First-principles data

intermetallic BaCa3Rh in Imm2
functional: r2SCAN meta-GGA
bulk resistivity times mean free path along the axis where the product is largest: 46.1 ×10⁻¹⁶ Ω m²

potassium uranium sulfide (K4US5) in I4
functional: r²SCAN+rVV10
volume: 28.3 A^3/atom

MgNi2Cl6 in C2/m
functional: r²SCAN+U+rVV10
net spin moment: 0.00 Bohr magnetons per atom

radium ruthenium fluoride (RaRuF6) in R-3m
functional: r²SCAN shifted to the HSE06 gap
static index of refraction (electronic only): 1.65
optical dielectric constant: 2.72
optical constant n at 589 nm: 1.68
static electronic birefringence: 0.026
birefringence (λ = 589 nm): 0.032
direct absorption edge (α = 1 μm⁻¹): 2.50 eV

Sr4(CN2)N2 in Pnma
functional: r2SCAN meta-GGA
B0: 51 GPa

copper tantalum germanide (Cu2TaGe) in P4/mmm
functional: r2SCAN meta-GGA
volume: 13.9 A^3/atom

intermetallic La6Ni2Ga in Immm
functional: r2SCAN meta-GGA
n(La 5d) per atom summed over filled states: 2.3
DOS-weighted average of E − EF over occupied La 5d states: -1.53 eV
n(La 4f) per atom summed over filled states: 0.2
DOS-weighted average of E − EF over occupied La 4f states: -1.35 eV
n(Ni 3d) per atom summed over filled states: 8.8
DOS-weighted average of E − EF over occupied Ni 3d states: -2.26 eV

intermetallic MgIn12Bi6 in R-3m
functional: r²SCAN+rVV10
n(In 5s) per atom summed over filled states: 1.3
DOS-weighted average of E − EF over occupied In 5s states: -4.71 eV
n(In 5p) per atom summed over filled states: 1.7
n(Bi 6s) per atom summed over filled states: 1.8
DOS-weighted average of E − EF over occupied Bi 6s states: -10.68 eV
n(Bi 6p) per atom summed over filled states: 3.2